First-principles data

[r2SCAN+rVV10] K2NbVS4 in #51 (remark: the crystal is unstable): ΔE for S(s) release = 0.55 eV/atom
[r2SCAN] roquesite (copper indium sulfide): ΔE for S(s) release = 1.16 eV/atom, weight loss as sulfur in the first decomposition step = 13.2 %
[rev-vdW-DF2] Tl2ZrS3 in #11: ΔE for S(s) release = 1.25 eV/atom, weight loss as sulfur in the first decomposition step = 5.4 %
[r2SCAN+rVV10] HfSnS3 in Pnma: ΔE for S(s) release = 1.10 eV/atom, weight loss as sulfur in the first decomposition step = 8.1 %